r2SCAN meta-GGA predicts that cobalt substituted for tungsten at the (114)[1-10] symmetrical tilt grain boundary in C11b-structured WSi₂ (solute at the W site with the most free volume, 1 atom per 0.82 nm²) (remark: not checked against measurements) has a segregation energy relative to a substitutional site in bulk WSi₂ (negative = favorable segregation) of -1.25 eV.